{"formula": "reaction Ru(C2H5)Cp(CO)2* → RuCp(CO)2* + C2H5* on Ru(0001) precovered with 1.9 (Cp) per nm²", "case": "1.59 nm² cell", "xc": "harmonic transition-state theory on r2SCAN+rVV10//rev-vdW-DF2", "remark": "the same calculation in rev-vdW-DF2 missed its lab check on clean surfaces' barriers; may be too fast, as any rise to the separated fragments isn't counted", "log10 of the forward rate constant in s⁻¹ (200 °C)": 6.3, "log10 of the forward rate constant in s⁻¹ (300 °C)": 7.4, "log10 of the forward rate constant in s⁻¹ (400 °C)": 8.2, "log10 of the reaction probability per collision from the gas (300 °C, if the layer doesn't block it)": 0.0}
{"formula": "H loss from cyclo[C(CHCH2)CHCHCHCH]* to the surface, giving cyclo[C(CHCH)CHCHCHCH]* + H*, on Mo(110)", "xc": "harmonic transition-state theory on optB88-vdW//rev-vdW-DF2", "remark": "the same calculation in rev-vdW-DF2 missed its lab check on barriers", "log10 of the forward rate constant in s⁻¹ (200 °C)": 5.9, "log10 of the forward rate constant in s⁻¹ (300 °C)": 7.1, "log10 of the forward rate constant in s⁻¹ (400 °C)": 8.0, "log10 of the backward rate constant in s⁻¹ (300 °C, per site at unit coverages)": 3.1}